[r2SCAN] Sc₄Sb₃P in Cmmm, No. 65: enthalpy of formation = -1.2 eV atom⁻¹
[r2SCAN+U+rVV10] Ca₃Mn₅Cl₁₆ in Cm, No. 8: enthalpy of formation = -2.0 eV atom⁻¹